Calculations on a near-interfacial V_Si center in a Si4O5N2-on-Si(001) stack (5.1 Å into the Si from interface 1, at a site bonded to 4 Si) with HISS (remark: one site in one model; shallow levels aren't counted; a nearby site is lower; a lower state of another sort isn't counted) yield a stable charge with the Fermi level at the VBM of Si of 0.00 e and a stable charge with the Fermi level at the CBM of Si of -1 e.
With TASK, we obtain for a V_Si defect near SiO2-covered Si(001) (model 2) (2.7 Å into the Si from interface 1) (remark: one site in one model; shallow levels aren't counted; includes a wider rearrangement of the stack) a stable charge with the Fermi level at the VBM of Si of 0.00 e and a stable charge with the Fermi level at the CBM of Si of -1 e.
Calculations on interstitial H near the interface of ZrO2/SiO2 on Si(001) (2.7 Å into the amorphous SiO2 from interface 3, the second interface of SiO2 with ZrO2, bonded to 1 O at charge +1, bonded to 1 Si at charge -1) with r2SCAN (remark: one site in one model; shallow levels aren't counted) yield a stable charge with the Fermi level at the VBM of Si of 1 e and a stable charge with the Fermi level at the CBM of Si of -1 e.
Calculations on substitutional B_Si near the interface of HfO2 with an Si(001) substrate (3.1 Å into the Si from interface 1, the upper (001) face of Si against HfO2) with HSE06 (remark: one site in one model; shallow levels aren't counted) yield a stable charge with the Fermi level at the VBM of Si of 0.00 e and a stable charge with the Fermi level at the CBM of Si of -1 e.
Calculations on nitrogen vacancy near the Si3N4/Si(001) interface (3.7 Å into the amorphous Si3N4 from interface 1) with TASK (remark: one site in one model; shallow levels aren't counted) yield a stable charge with the Fermi level at the VBM of Si of 1 e and a stable charge with the Fermi level at the CBM of Si of -1 e.